Computed values

Within DFT (PBEsol), Zn substituting for Ge (next to 10 Mo) in Mo<sub>5</sub>Ge<sub>3</sub> [C2/c] (site fraction 1/12) is found to have a density of states within about 0.4 eV of the Fermi energy of 0.617 states/eV per atom.

Within DFT (r2SCAN), Al substituting for Pt (next to 6 Se) in a sheet of Pt2SSe3 (1 in 12) is found to have an a-axis lattice constant of 3.607 Å, a lattice parameter b of 12.68 Å, a vertical distance between the top and bottom atoms of 2.915 Å, an average distance from the dopant site to its 6 nearest neighbors of 2.561 Å and a ΔA<sub>atom</sub>/A<sub>atom</sub> of -1.467 %.